First-principles data

| Crystal | Space group | Case | Method | Remark | Result |
|---|---|---|---|---|---|
| Ti₅Te₄ | No. 87 | (101) face, thickness t = 10.3 Å | vdW-DF3-opt1 | - | density of states N(E) averaged over approximately EF ± 0.2 eV 1.035 states/eV per atom |
| BaRuIrAs₂ | No. 119 | (100) face, thickness t = 4.1 Å | DFT (PBEsol) | - | density of states N(E) averaged over approximately EF ± 0.2 eV 0.575 states/eV per atom |
| TiNbPdZn | No. 99 | (110) face, thickness t = 7.9 Å | HISS+SOC | - | density of states N(E) averaged over approximately EF ± 0.2 eV 0.480 states/eV per atom |
| CaPdAlSi₂ | No. 119 | - | hybrid DFT (HSE06) | - | density of states N(E) averaged over approximately EF ± 0.2 eV 0.179 states/eV per atom |
| Ti3Sn | Cmcm | (110) surface, 15.0 Å film | r2SCAN+D3(BJ)+SOC | - | density of states N(E) averaged over approximately EF ± 0.2 eV 1.094 states/eV per atom |
| TaNbMoP₃ | No. 38 | (010) face, thickness t = 8.1 Å | DFT (PBEsol) | doubtful: the cells may differ in a second way, such as a distortion that only some of them made, so their differences needn't come from the stated change | density of states N(E) averaged over approximately EF ± 0.2 eV 0.675 states/eV per atom |
| Mn₃Rh | No. 221 | (111) face, thickness t = 8.2 Å | DFT (PBEsol) | - | density of states N(E) averaged over approximately EF ± 0.2 eV 1.354 states/eV per atom |
| Ca₅RhPd₄ | No. 123 | - | hybrid DFT (HSE06) | - | density of states N(E) averaged over approximately EF ± 0.2 eV 0.302 states/eV per atom |
| Hf₅C₄N | No. 12 | (100) face, thickness t = 14.1 Å | HISS | - | density of states N(E) averaged over approximately EF ± 0.2 eV 0.200 states/eV per atom |
| PdCu₃ | No. 194 | (101̄0) face, thickness t = 9.0 Å | BEEF-vdW | - | density of states N(E) averaged over approximately EF ± 0.2 eV 0.276 states/eV per atom |
| RhPd₄Ni₄ | - | slab model of the (100) surface, ~8 Å thick, indexed on the ordered crystal's axes | DFT (PBEsol) | doubtful: the average over energy may be far from the value at the Fermi level itself, and can even change the other way | density of states N(E) averaged over approximately EF ± 0.2 eV 1.419 states/eV per atom |
| RhPd₅ | No. 65 | - | r2SCAN+D3(BJ)-ATM | - | density of states N(E) averaged over approximately EF ± 0.2 eV 1.925 states/eV per atom |
| Ti₃MoCo₂Si₃ | No. 38 | (010) face, thickness t = 21.5 Å | DFT (r2SCAN) | - | density of states N(E) averaged over approximately EF ± 0.2 eV 0.630 states/eV per atom |
| Pt5Al | P-62m | (10-10) surface, 8.3 Å film | DFT (r2SCAN) | - | density of states N(E) averaged over approximately EF ± 0.2 eV 1.086 states/eV per atom |
| CrIr₄ | - | slab model of the (110) surface, thickness ≈ 8 Å, indexed as {210} in the underlying cubic cell, Co substituted for the outermost Ir | DFT (PBEsol) | - | density of states N(E) averaged over approximately EF ± 0.2 eV 1.390 states/eV per atom; near-EF spin polarization -4.96 %; maximum local spin moment 1.612 μB |
| La4CSe3 | P2/c | (110) surface, 10.7 Å film | r2SCAN+D3(BJ) | - | density of states N(E) averaged over approximately EF ± 0.2 eV 0.396 states/eV per atom |
| VW | - | (100) film, about 8 Å thick | DFT (PBEsol) | - | density of states N(E) averaged over approximately EF ± 0.2 eV 1.207 states/eV per atom; near-EF spin polarization 17.04 %; maximum local spin moment 1.111 μB |
| RuRhAlSi | F-43m | - | DFT (LDA) | - | density of states N(E) averaged over approximately EF ± 0.2 eV 0.299 states/eV per atom; mean magnitude of the group velocity on the Fermi surface 3.999 10⁵ m/s |
| Ti4PtZn | P4/mmm | - | DFT (r2SCAN) | - | density of states N(E) averaged over approximately EF ± 0.2 eV 0.651 states/eV per atom |
| Y2Pt6Al | C2/m | (001) surface, 18.0 Å film | EV93 | - | density of states N(E) averaged over approximately EF ± 0.2 eV 0.451 states/eV per atom |
| HfTiCu | No. 107 | - | DFT (r2SCAN) | - | density of states N(E) averaged over approximately EF ± 0.2 eV 0.514 states/eV per atom; mean magnitude of the group velocity on the Fermi surface 3.469 10⁵ m/s |
| Nb3WMo2 | - | (010) film, about 8 Å thick ({100} on the underlying tetragonal axes), with Ta for the outermost Mo | DFT (PBEsol) | - | density of states N(E) averaged over approximately EF ± 0.2 eV 1.034 states/eV per atom |
| HfPd2Cu | P4/mmm | (110) surface, 9.4 Å film | DFT (PBEsol) | doubtful | density of states N(E) averaged over approximately EF ± 0.2 eV 0.401 states/eV per atom |
| Ag₆Al | No. 148 | (0001) face, thickness t = 7.0 Å | DFT (LDA) | doubtful | density of states N(E) averaged over approximately EF ± 0.2 eV 0.347 states/eV per atom |